Crystal & Space group & Case & Theory & Remark & Formation energy [eV/atom] & lab value \\
\hline
Ag2Hg2Cl3Br & Pmm2 & - & PBE+D3 & doubtful: it includes the strain energy of another functional's geometry & -0.43 & - \\
orthorhombic TaGaSe4 & Cmmm, no. 65 & - & PBEsol & doubtful: it includes the strain energy of another functional's geometry & -0.44 & - \\
hexagonal WTaTe4 & P-6m2, no. 187 & - & LDA & - & -0.14 & - \\
monoclinic CdPdP4 & Pc, no. 7 & - & PW91 & - & -0.15 & - \\
Pb3SnI8 & P3m1 & - & rev-vdW-DF2 & - & -0.91 & - \\
rhombohedral Sr2N & R-3m, no. 166 & - & r2SCAN+D3(BJ) & - & -0.75 & - \\
tetragonal Ni2RbAs2 & I4/mmm, no. 139 & - & SevenNet-0 (machine-learned potential) & doubtful: it relaxed to a cell whose proportions differ from the given one's by over 8% & -0.41 & - \\
Fe3Si & Fm-3m & - & PBE & doubtful: it includes the strain energy of another functional's geometry & -0.27 & formation enthalpy = -0.244 eV/atom (298 K) \\
tetragonal MoLaCsO5 & P4/nmm, no. 129 & - & PBEsol & - & -2.65 & - \\
tetragonal Sn2PbBaO6 & P4/mmm, no. 123 & - & r2SCAN+rVV10 & - & -2.09 & - \\
trigonal InBN2 & P3m1, no. 156 & - & PET-OMAD-S (machine-learned potential) & - & 0.05 & - \\
tetragonal Co6FeMn & P4/mmm, no. 123 & - & PBE & - & 0.05 & - \\
tetragonal Bi2OTe2 & P4/nmm, no. 129 & - & PBE & - & -0.48 & - \\
Pd8In3Sb & P-6m2 & - & PBEsol & doubtful: it includes the strain energy of another functional's geometry & -0.45 & - \\
tetragonal Nb2SrBaO6 & P4/mmm, no. 123 & - & MS2 & doubtful: it includes the strain energy of another functional's geometry & -2.92 & - \\
trigonal AlIn3As4 & P3m1, no. 156 & - & MS2 & doubtful: it includes the strain energy of another functional's geometry & -0.30 & - \\
YScInN3 & C2/m & C2/m order with 57% unlike pairs & LDA & doubtful: it includes the strain energy of another functional's geometry & -1.43 & - \\
SrSnSb & R3 & - & PBEsol & - & -0.46 & - \\
cubic GaLaO3 & - & - & LDA & doubtful: it includes the strain energy of another functional's geometry & -2.98 & - \\
hexagonal Al5Ta & P6_322, no. 182 & - & PBE & - & -0.16 & - \\
A15 Mo3Ge & - & - & MACE-MPA-0 (machine-learned potential) & - & -0.16 & formation enthalpy = -21 kJ/mol \\
monoclinic AgP2VSe6 & C2, no. 5 & - & rSCAN & doubtful: it includes the strain energy of another functional's geometry & -0.37 & - \\
rhombohedral NbZrSiN & R3m, no. 160 & - & r²SCAN & - & -0.90 & - \\
Lu2InGaSe6 & P-6m2 & - & PBE & doubtful: it includes the strain energy of another functional's geometry & -1.00 & - \\